Computed values

| compound | symmetry | case | functional | remark | result |
|---|---|---|---|---|---|
| monoclinic MgPb2S3SeSn | Pm | - | BLYP | - | conduction-band effective mass 0.31 m₀ |
| Li4BaAs2 | R-3m | - | GW (G₀W₀@PBEsol) | - | theoretical band-gap energy 1.24 eV |
| tetragonal Ni2PdTl | P4/mmm | - | BLYP | - | density of states N(E) averaged over approximately EF ± 0.2 eV 1.123 states/eV per atom; mean Fermi velocity ⟨vF⟩ 2.116 10⁵ m/s; spin polarization near EF -58.44 %; largest single-site spin moment (m_max) 0.338 μB |
| cubic CdF6Sn | Fm-3m | - | PBEsol | - | formation enthalpy -2.37 eV/atom |
| rhombohedral Pb2SeSn2Te3 | R3m | -1% equibiaxial strain in (0001) | HSE06 | - | length of lattice vector a 4.438 Å; length of lattice vector c 44.87 Å; mass per unit volume 7.249 g/cm^3; mean NN distance 3.081 Å; min. Se–1NN distance 2.952 Å; longest Se bond length in the first coordination shell 3.219 Å |
| Ge3N4 | P31c | +3.6% biaxial strain in the (11-20) plane | r2SCAN | - | elastic strain energy 34.68 meV atom⁻¹; average of the two in-plane principal stresses (tension taken as positive) 12.09 GPa |
| K2NaH2F | Cm | +1.2% biaxial strain in the (001) plane | r2SCAN | - | average volume per atom 18.8 Å³/atom |
| NbWS2Te2 | P-6m2 | - | rVV10 | - | C33 54.35 GPa; C44 12.76 GPa; Poisson's ratio (Hill) 0.273 |
| cubic CoHfMnRh | F-43m | - | mBEEF | - | average volume per atom 14.6 Å³/atom |
| monoclinic CN3Nb4 | Pm | - | TM | - | formation enthalpy -0.83 eV/atom |
| LaAgNiZn | R3m | on the lattice of LaRhNiZn | r2SCAN | - | (ρλ)_ab 10.72 10⁻¹⁶ Ω m²; c-axis resistivity scaling figure of merit (ρ0λ) 23.70 10⁻¹⁶ Ω m² |
| hexagonal CGeNbTi | P63mc | - | PBEsol | - | formation enthalpy -0.78 eV/atom |
| trigonal Cd2MgS3 | P-3m1 | -0.5% equibiaxial strain in (0001) | PBEsol | without LO-TO splitting | highest optical phonon frequency at Γ 319 cm⁻¹ |
| ZnScAlSe3Te | P1 | - | PBEsol | without LO-TO splitting | highest optical phonon frequency at Γ 356 cm⁻¹ |
| rhombohedral lanthanum ferrite | R-3c | - | PBEsol+DMFT | - | theoretical band-gap energy 2.75 eV |
| BeMg2ZnS4 | P-42m | - | r2SCAN | - | mass per unit volume 2.656 g/cm^3; mean NN distance 2.251 Å; length of lattice vector a 5.360 Å; length of lattice vector c 5.469 Å; mean bond length at the Zn site for 4-fold coordination 2.353 Å; mean bond length at the Mg site for 4-fold coordination 2.426 Å |
| tetragonal Bi2IO4Tm | P4/mmm | - | HSEsol | - | largest single-site spin moment (m_max) 1.973 μB |
| trigonal Al2As3In4P3 | P3m1 | - | LDA | - | harmonic average of the effective mass of holes over crystal directions 0.132 m₀ |
| tetragonal As2Ga4PSb | I-4 | - | r2SCAN | - | formation enthalpy -0.39 eV/atom |
| tetragonal La2MnO2 | I4/mmm | - | PET-OMat-S (machine-learned potential) | not the ground state; doubtful: it relaxed to a cell whose proportions differ from the given one's by over 8% | incompressibility 33 GPa |
| LiSc2TaO6 | R3 | +2.25% biaxial strain in the (0001) plane | r2SCAN | without LO-TO splitting | highest optical phonon frequency at Γ 730 cm⁻¹ |
| SrCa2Ga | P4/mmm | - | PET-OMat-S (machine-learned potential) | - | isotropic shear modulus μ (Hill approximation) 13.40 GPa; E_VRH 33.37 GPa; C11 40.99 GPa; C12 15.95 GPa; C13 12.73 GPa; C33 33.00 GPa |
| cubic mercuric fluoride | Fm-3m | - | DSH | - | theoretical band-gap energy 4.67 eV |
| orthorhombic Al4As4GaP | Imm2 | - | PET-MAD-S 1.6 (machine-learned potential) | without LO-TO splitting | highest optical phonon frequency at Γ 424 cm⁻¹ |
| orthorhombic BGa2InP3Sb | Amm2 | - | PBEsol | doubtful | static dielectric constant ε0 14.1 |
| trigonal AsGeTa | P3212 | - | HSE06 | - | formation enthalpy -0.21 eV/atom |
| rhombohedral Al2MgO6Ti | R-3 | - | rigid-ion Morse (force field) | - | incompressibility 159 GPa |
| tetragonal GeSiTi2W2 | P4mm | - | HSE06 | - | average volume per atom 15.7 Å³/atom |
| trigonal Ge2PbSnTe6 | P312 | +0.5% equibiaxial strain in (0001) | r2SCAN+rVV10 | - | wavenumber of the lowest-lying optical phonon at the Brillouin zone centre (negative if imaginary) 25.37 cm⁻¹ |
| tetragonal GaO8V2Y | I-4 | cell parameters taken from YScV2O8 | r2SCAN | without LO-TO splitting | highest optical phonon frequency at Γ 815 cm⁻¹ |
| CaSn2 | P21/m | - | r2SCAN | - | length of lattice vector a 4.667 Å; b-axis length 4.394 Å; length of lattice vector c 8.440 Å; mass per unit volume 5.534 g/cm^3; mean NN distance 3.156 Å; mean bond length at the Sn site for 12-fold coordination 3.444 Å |
| cubic Al4CuRh3 | Im-3m | - | r2SCAN+rVV10 | - | density of states N(E) averaged over approximately EF ± 0.4 eV 0.408 states/eV per atom |